Computed values

Crystal  Symmetry  Case  measured  Theory  Result
VO$_3$  #12  -  -  rVV10  a 11.78 angstrom; b lattice parameter 3.619 angstrom; cell length c 10.50 angstrom
CoNi$_7$Si$_2$Ge$_2$  #6  -  -  r2SCAN  a 5.061 angstrom; b lattice parameter 3.700 angstrom; cell length c 7.100 angstrom
Pd3Se8  R-3  Ni substituting for Pd, 1 in 9  -  r2SCAN  a 8.852 angstrom; cell length c 10.38 angstrom; ⟨d$_{NN}$⟩ (dopant site, 6-fold coordination) 2.478 angstrom; volume change per atom -1.422 %
NaGaGeS$_4$  #82  substitutional boron on the germanium site, sublattice concentration 1/4  -  r2SCAN  a 6.160 angstrom; cell length c 8.759 angstrom; ⟨d$_{NN}$⟩ (dopant site, 4-fold coordination) 1.930 angstrom; volume change per atom -2.001 %
ordered InAs$_{0.4}$Sb$_{0.6}$  #12  -  -  PBEsol  a 13.84 angstrom; b lattice parameter 4.104 angstrom; cell length c 10.43 angstrom; density 7.096 g/cc; average nearest-neighbor distance 2.868 angstrom; conventional unit-cell parameter β 120.7 °
bismuth oxyselenide  #139  substitutional indium on the bismuth site, sublattice concentration 1/10  -  HSE06  a 3.857 angstrom; cell length c 12.23 angstrom; ⟨d$_{NN}$⟩ (dopant site, 4-fold coordination) 2.265 angstrom; volume change per atom -1.095 %
A15 Nb3Al  Pm-3n  Cr substituting for Al, 1 in 16  -  r2SCAN  a 5.178 angstrom; ⟨d$_{NN}$⟩ (dopant site, 12-fold coordination) 2.855 angstrom; volume change per atom -0.326 %
Sc6Au5Ag  Cmmm  -  -  r2SCAN  a 4.781 angstrom; b lattice parameter 14.48 angstrom; cell length c 6.748 angstrom; density 9.683 g/cc; average nearest-neighbor distance 2.859 angstrom; minimum interatomic distance 2.813 angstrom
A15-type V$_3$Ge  -  substitutional molybdenum on the vanadium site, Mo doping level: 4.17%  -  r2SCAN  a 4.744 angstrom; ⟨d$_{NN}$⟩ (dopant site, 14-fold coordination) 2.772 angstrom; volume change per atom 0.551 %
ordered Sn$_{0.625}$Ge$_{0.375}$O  #25  -  -  r2SCAN+rVV10  a 5.233 angstrom; b lattice parameter 5.241 angstrom; cell length c 9.263 angstrom
ordered SnS$_{1.6}$Se$_{0.4}$  #164  -  -  r2SCAN+D3(BJ)  a 3.692 angstrom; cell length c 30.05 angstrom
WC-type hafnium monosulfide  #187  -  a = 3.375, c = 3.435 Å (hexagonal)  r2SCAN  a 3.387 angstrom; cell length c 3.427 angstrom; density 10.27 g/cc; average nearest-neighbor distance 2.600 angstrom; Hf–neighbour distance averaged over the 6 closest atoms 2.600 angstrom